Simulation summary

Ta3Mo [Pmma] by PBEsol => N(E) within ~0.4 eV of E$_F$ 0.964 states/eV per atom
orthorhombic TaPd$_2$Au [Fmmm] by PBEsol => N(E) within ~0.4 eV of E$_F$ 0.565 states/eV per atom, Voigt–Reuss–Hill shear modulus 84.92 GPa, Hill-averaged Young's modulus 227.1 GPa, ν$_{VRH}$ 0.337, polycrystalline longitudinal sound velocity 4.673 km s⁻¹, S-wave velocity of the polycrystalline material 2.318 km s⁻¹
trigonal W$_3$SnS$_7$Se [P3m1], Bi$_{S}$ center (site 7 of 7), 1 in 21 by BEEF-vdW => N(E) within ~0.4 eV of E$_F$ 0.205 states/eV per atom
cubic Hf$_4$Zr$_4$Ir$_4$CoNi$_3$ [P-43m] by r2SCAN+rVV10 => N(E) within ~0.4 eV of E$_F$ 0.747 states/eV per atom, spin polarisation of the electronic states near the Fermi level 2.07 %, highest spin moment of any atom 1.752 μB
orthorhombic BaMgCuSe$_3$ [Cmcm], I$_{Se}$ center (4-fold site), 1 in 18 by optB88-vdW => N(E) within ~0.4 eV of E$_F$ 0.671 states/eV per atom
hexagonal Ni$_2$Si$_3$ [P6$_3$/mmc], neutral V$_{Ni}$ center, 40-atom cell by HSE12s => N(E) within ~0.4 eV of E$_F$ 0.220 states/eV per atom
trigonal K$_3$ZrTa$_2$O$_9$ [P-3m1], neutral V$_{Ta}$ center, 30-atom cell by HISS => N(E) within ~0.4 eV of E$_F$ 0.171 states/eV per atom
HfTa2Nb3N6 [P-6m2], neutral Hf-on-Ta antisite, 48-atom cell by r2SCAN => N(E) within ~0.4 eV of E$_F$ 0.220 states/eV per atom
trigonal LaCuGa [P31m], Pd$_{Cu}$ center (next to 3 Ga and 6 La), 1 in 18 by PBEsol => N(E) within ~0.4 eV of E$_F$ 0.565 states/eV per atom
Ca3Pd4Al4 [I-42m] by HSE06 => N(E) within ~0.4 eV of E$_F$ 0.409 states/eV per atom
monoclinic Cu$_2$InSeS$_2$ [Cc], Te$_{Se}$ center, 1 in 6 by PBEsol => N(E) within ~0.4 eV of E$_F$ 0.446 states/eV per atom
δ-AuSn [P6$_3$/mmc], Pd$_{Sn}$ center, 25% Pd by PBEsol => N(E) within ~0.4 eV of E$_F$ 0.466 states/eV per atom